additional Fe atom in F-doped silica glass (SiOF) with 7% F, charge +1, mean over cells
functional: DFT-r2SCAN
remark: the glass is a bond-switching model
Bader charge on the iron (Fe) atom at the migration transition state: 0.87 e
total magnetisation at the diffusion saddle point: 3 Bohr magnetons
minimum Fe–neighbour separation at the saddle point of the migration path: 2.10 Å
strain energy of the amorphous host at the migration saddle point: 0.59 eV

molybdenum mononitride (Pnma), Fe_Mo
functional: DFT-r2SCAN
net Bader charge of iron: 1.12 e
local magnetic moment on Fe: 3.08 Bohr magnetons
V_rel: -1.6 Å3
shortest iron-nitrogen distance: 2.11 Å
shortest iron-molybdenum distance: 2.63 Å

titanium silicon carbide (P63/mmc), vacancy-mediated migration of Fe, on Si's site, paired with a vacancy of Si
functional: DFT-r2SCAN
q_Bader(Fe) at the transition state: -0.53 e
Fe magnetic moment at the saddle point: 2.78 Bohr magnetons
V_rel (saddle point): 3.9 Å3
minimum Fe-Ti distance at the transition state: 2.67 Å
minimum Fe-Si distance at the transition state: 2.82 Å

interstitial metal atom, Fe, in a-SiN:H with hydrogen concentration of 20 at.%, charge 0, mean over cells' lowest sites
functional: DFT-r2SCAN
remark: the glass is a bond-switching model; the guest binds to a flaw of the glass in some cells
QB(Fe): 1.02 e
total magnetic moment: 3.5 Bohr magnetons